- the (30-31)[1-210] symmetric tilt grain boundary in hcp Ru, pulled along its normal at 0 K with the lateral lattice held, 60-site bicrystal 2.7 Å across at its narrowest with boundaries 12 Å apart, 450 eV cutoff: r2SCAN (remark: a lower structure of the boundary may exist; the cell's two boundaries interact) mean lateral stress at the highest normal stress, tension positive 15.8 GPa, shear stress τ on the boundary plane at maximum σ_n 0.0 GPa
- Au substituting for Cu at the Σ5 (310)[001] symmetric tilt grain boundary in fcc Cu, one Au atom per 0.20 nm² of boundary, pulled along its normal at 0 K with the lateral lattice held, 40-site bicrystal 3.6 Å across at its narrowest with boundaries 12 Å apart: r2SCAN mean lateral stress at the highest normal stress, tension positive 12.1 GPa, shear stress τ on the boundary plane at maximum σ_n 0.0 GPa